In experiments on PbSb2O6 (P-31m), a = 5.3, c = 5.37 Å (PbSb2O6 type). At the HSE level, PbSb2O6 (P-31m) shows a density ρ of 6.825 g/cc, an average distance from each atom to its closest neighbor of 2.059 Å, a lattice parameter a of 5.310 Å, a cell length c of 5.448 Å and an average Sb-site bond length (6 nearest neighbors) of 1.993 Å.
According to HSE, orthorhombic AgAuBr₆Rb₈ (Immm, no. 71) has a density ρ of 3.475 g/cc, an average distance from each atom to its closest neighbor of 3.496 Å, a lattice parameter a of 9.950 Å, a lattice parameter b of 9.995 Å, a cell length c of 14.11 Å and an average Rb-site bond length (6 nearest neighbors) of 3.527 Å.
At the r²SCAN level, cubic Re₃Si (Pm3̄n, no. 223) shows a density ρ of 17.20 g/cc, an average distance from each atom to its closest neighbor of 2.491 Å, a lattice parameter a of 4.839 Å and an average Re-site bond length (14 nearest neighbors) of 2.812 Å.
At the r²SCAN level, orthorhombic AsCMo₃ (Cmcm, no. 63) shows a density ρ of 9.124 g/cc, an average distance from each atom to its closest neighbor of 2.192 Å, a lattice parameter a of 3.133 Å, a lattice parameter b of 10.94 Å, a cell length c of 7.964 Å and an average Mo-site bond length (2 nearest neighbors) of 2.100 Å.
According to GGA-PBEsol, NaHTe (P21/m) has a density ρ of 3.640 g/cc, an average distance from each atom to its closest neighbor of 2.038 Å, a lattice parameter a of 4.411 Å, a lattice parameter b of 4.874 Å, a cell length c of 6.607 Å and a conventional unit-cell parameter β of 103.1 degrees.
According to r²SCAN, orthorhombic Au₂Ni₃Ti (Cmmm, no. 65) has a density ρ of 12.69 g/cc, an average distance from each atom to its closest neighbor of 2.588 Å, a lattice parameter a of 3.861 Å, a lattice parameter b of 11.71 Å, a cell length c of 3.577 Å and an average Ni-site bond length (12 nearest neighbors) of 2.676 Å.
According to r²SCAN, cubic Cr₃Ni (Pm3̄n, no. 223) (+1% equibiaxial strain in (001)) has a density ρ of 7.996 g/cc, an average distance from each atom to its closest neighbor of 2.288 Å, a shortest Ni nearest-neighbour distance of 2.482 Å, a longest Ni bond length in the first coordination shell of 2.507 Å and a lattice strain Δd/d_0 of the (001) planes of -0.638 %.
At the GGA-PBEsol level, monoclinic CuKMgTe₂ (P2/c, no. 13) shows a density ρ of 4.175 g/cc, an average distance from each atom to its closest neighbor of 2.742 Å, a lattice parameter a of 8.220 Å, a lattice parameter b of 6.116 Å, a cell length c of 6.595 Å and a conventional unit-cell parameter β of 113.5 degrees.